[PBE] TaVB4 (space group P6/mmm): density ρ = 8.91 g/cm³, ΔE vs. competing phases = 1 meV atom⁻¹, E_coh per atom = 7.12 eV/atom, N(EF) = 0.40 per eV per atom
[r2SCAN+rVV10] Be2P2O7 (space group C2): formation enthalpy = -2.65 eV/atom
[r2SCAN+U] NiCoFeO4 (space group Imma): calculated Eg^dir = 0.43 eV
[r2SCAN+rVV10] Bi4GeTe7 (space group P3m1): magnetic moment per atom = 0.00 Bohr magnetons per atom
[r2SCAN+U] Mg3CoO4 (space group I4/mmm): calculated Eg^dir = 3.27 eV
[rev-vdW-DF2] TaOsSb (space group F-43m): cell volume per atom = 19.9 Å3/atom
[PBE] Ba3Mn2O8 (space group R-3m): maximum local magnetic moment = 1.35 μ_B, Js = 0.00 T, magnetic energy difference ΔE = E_other − EFM (lowest-energy other order) = -6 meV per magnetic atom
[r2SCAN] RuP3 (space group P-1): density ρ = 5.26 g/cm³, ΔE vs. competing phases = 179 meV atom⁻¹, E_coh per atom = 4.54 eV/atom, N(EF) = 0.18 per eV per atom